* cubic Y$_{2}$O$_{3}$ (space group Ia$\bar{3}$, No. 206), O vacancy (VO), charge +2, atom: Y with 5 O at 2.13 to 2.27 Å, 2.6 Å from the defect: HSE06 ΔSCF on r2SCAN geometries (remark: such values missed their lab check, which had only other elements) Y 3d core-level shift relative to the same site in the perfect crystal 0.79 eV, Y 3d XPS chemical shift vs. the mean of all yttrium sites in the defect-free crystal 0.76 eV